First-principles data

With ωB97X-D3(BJ), we obtain for gaseous TeMe(OSiMe3) (name: methyl(trimethylsiloxo)tellurium) a Hirshfeld charge on the Te atom of 0.22 e, a Hirshfeld charge on the methyl ligand of -0.01 e and a Hirshfeld charge on the trimethylsiloxo ligand of -0.21 e.